Calculated properties

With r²SCAN, we obtain for triclinic LiSnSe2 (P-1) a volume of 28.0 Å³/atom.

With r2SCAN+rVV10, we obtain for TaNb3Te8 (P-6m2) (remark: the magnetic order is undecided) a net magnetic moment of 0.13 μB/atom.

With r2SCAN+rVV10, we obtain for SrSb2O6(10-12) (P-31m) on a TaON(100) (P2_1/c) substrate a work of separation of 1.31 J/m², a shortest distance across of 1.99 Å and an interface dipole of -0.482 eV.

With HSE06+SOC, we obtain for InAsP (P fraction 0.625)/Zn0.3125Mg0.6875S0.25Se0.75 on InP(110) (remark: this method failed a lab check: barrier for electrons) an electron barrier from the first layer into the second of 0.618 eV.

With r2SCAN+rVV10, we obtain for BaTiO3(010) (Amm2) on a BaSnO3(110) (Pm-3m) substrate, lattice match 2 a work of separation of 3.03 J/m², a shortest distance across of 2.04 Å and an interface dipole of -0.454 eV.

Calculations on a film of W5Si3(110) (I4/mcm) on Sc2Te3(001) (Fddd) with r2SCAN+rVV10 with HSE06 band edges (remark: this method failed a lab check: a barrier's change between two metals on one substrate) yield an electron barrier of 0.120 eV and a hole barrier of 0.209 eV.

Calculations on CdZnTe2(100) (P-4m2) [zincblende (110)] on an InGaSb2(100) (P-4m2) [zincblende (110)] substrate with r2SCAN+rVV10 yield a work of separation of 0.978 J/m², a shortest distance across of 2.61 Å and an interface dipole of 0.0760 eV.

With r2SCAN with HSE06 band edges, we obtain for a film of Ti3Au on a-SiO2 (remark: a learned potential made the glass; doubtful) a hole barrier of 5.29 eV.

Calculations on AlAs/Ge on GaAs0.5P0.5(110) with HSE06+SOC (remark: this method failed a lab check: barrier for electrons) yield an electron barrier from the first layer into the second of 0.132 eV. Measurements on the interface of Ge with AlAs find a conduction band offset of 0.67 eV (in size, average, amorphous or crystalline Ge on AlAs and AlAs on Ge(100), photoemission).

Calculations on 1L-LaOI/1L-GaS with r2SCAN+rVV10 with HSE06 band edges (remark: this method failed a lab check: barrier for holes) yield a hole barrier from the lower sheet into the upper of 0.165 eV.

Calculations on Fd-3m YRh2(110) on R32 Ga7Te10(01-12) with r2SCAN+rVV10 (remark: this method failed a lab check: work of separation) yield a work of separation of 2.32 J/m².

Calculations on Tm(0001) (P6_3/mmc) on a CoAl(111) (Pm-3m) substrate, lattice match 3 with r2SCAN+rVV10 yield a work of separation of 4.51 J/m², a shortest distance across of 2.36 Å and a contact potential of -0.942 eV.

With r2SCAN+rVV10, we obtain for I4/mmm WSi2(001) on Pm-3m Ca3SnO(100) (remark: this method failed a lab check: work of separation) a work of separation of 1.53 J/m².

Calculations on CaZrO3(001) (Pnma)/Ge(110) (Fd-3m), lattice match 2 with r2SCAN+rVV10 with HSE06 band edges yield a valence offset (film less substrate) of -4.08 eV and a conduction offset (film less substrate) of 0.883 eV.

Calculations on MgWO4(010) (P2/c)/P(010) (Cmce) with r2SCAN+rVV10 with HSE06 band edges yield a valence offset (film less substrate) of -3.17 eV and a conduction offset (film less substrate) of 1.25 eV.

With r²SCAN, we obtain for the (112) face of tetragonal GdCuAs2 (P4/nmm) a work function of 4.18 eV.